Crystal	Symmetry	Theory	Result
orthorhombic Tl2SrO4	#62	r2SCAN shifted to the HSE06 gap	theoretical excess of the optical onset over the energy gap 0.74 eV; absorption threshold for vertical transitions at α = 10 μm⁻¹ 2.72 eV; direct optical absorption coefficient α at λ = 589 nm 3.2 per μm; ideal solar cell efficiency η (thickness L = 0.5 μm, direct absorption) 16.5 %
monoclinic CaLaPdGe2	#12	DFT (r2SCAN)	absolute value of eQV_zz/h at the lanthanum nucleus 19.4 MHz; highest La NQR frequency 4.02 MHz; Pd-site Vzz 8.76 ×10²¹ V/m²; (Vxx − Vyy)/Vzz at the Pd site 0.07; absolute value of eQV_zz/h at the palladium nucleus 140 MHz; highest Pd NQR frequency 41.9 MHz
orthorhombic YCr6Si6	#38	DFT (r2SCAN)	mean Bader basin volume V_Bader of Y 13.6 Å³; mean Bader basin volume V_Bader of Cr 11.4 Å³; mean Bader basin volume V_Bader of Si 16.9 Å³
monoclinic Ag3ThBr2Cl6	#12	r2SCAN+rVV10	ε2^inter(0.5 eV) 3.7; ε2^inter(0.75 eV) 2.2; ε2^inter(1 eV) 1.3; ε2^inter(1.25 eV) 1.1; ε2^inter(1.5 eV) 0.77; ε2^inter(2 eV) 0.41